1. Nb2 Ta2 W3 in R-3m, No. 166: SCAN mean density of states in a window of roughly ±0.2 eV centred on E_F 0.794 states/eV per atom
2. Mo1 Pt2 S4 Se2 in P-6m2, No. 187: rev-vdW-DF2 atomic volume 20.0 A^3/atom
3. Li2Bi2O2SSe in P4mm: r²SCAN+D3(BJ) effective mass of electrons 0.28 m_0
4. Ag1 In1 Se2 in P4₂/m, No. 84, uniaxially strained by -1% along [100]: DD-r²SCANH theoretical lowest direct bandgap 4.313 eV; vs measured: unstrained Ag1 In1 Se2 (I-42d): band gap = 1.18 eV
5. As1 Au1 O6 Sr2 in C2/m, No. 12, (010) in-plane biaxial strain of +0.75%: mBJ effective mass of electrons 2.72 m_0
6. Cd2 Hg3 Te5 in I-4m2, No. 119: PET-OMat-S+D3(BJ) (machine-learned potential) min. optical phonon freq. at Γ (imag. as negative) 17.12 1/cm
7. C₁₀H₆Br₂AgI₄N₂ in P-1, No. 2, same cell size and shape as C₁₀H₆Br₂CuI₄N₂: PBEsol+D3(BJ) (remark: doubtful: a missing or small moment may come from starting with too little spin, or none) mean density of states in a window of roughly ±0.4 eV centred on E_F 0.113 states/eV per atom
8. Co6Al5Ga3 in Pm, Pm order with 50% unlike pairs: r²SCAN mean density of states in a window of roughly ±0.4 eV centred on E_F 0.662 states/eV per atom, energy per atom referenced to the Pm-ordered phase with 75% unlike pairs 0.940 meV per atom
9. Cd1 O3 Zr1 in Pnma, No. 62, P = 5 GPa: HSE theoretical bandgap 4.29 eV
10. Mg2TaN3 in C2/c: mBEEF effective mass of electrons 0.64 m_0
11. Fe1 Sb1 Ta1 in P6₃mc, No. 186: SCAN+rVV10 effective mass of electrons 1.21 m_0
12. Pb2 Y1 in Cmcm, No. 63: SCAN (remark: doubtful: it includes the strain energy of another functional's geometry) ΔH_f -0.59 eV per atom; vs measured: Pb2 Y1 (phase not stated): formation enthalpy = -111.7 kJ/mol (direct isoperibol calorimetry)
13. BeCd4Te5 in I-4: HSE theoretical lowest direct bandgap 2.032 eV
14. C₂₀H₁₆Br₂ in P-1, No. 2, (001) in-plane biaxial strain of -1.5%: r²SCAN+D3(BJ) energy relative to the unstrained structure 0.286 meV per atom, average in-plane stress (tensile positive) -0.341 GPa
15. C1 Mg1 N2 in R-3m, No. 166, -1.5% biaxial strain in (11-20), no Poisson relaxation: LDA (remark: doubtful) effective mass of electrons 0.93 m_0
16. Mn1 Ni2 Zn1 in R-3m, No. 166: r²SCAN (remark: not the ground state) density ρ 8.271 g cm⁻³, avg. NN distance r_NN 2.488 Å, lattice constant a 4.061 Å, unit-cell parameter c 10.02 Å, average nearest-neighbor distance at the 8-coordinate Ni site 2.493 Å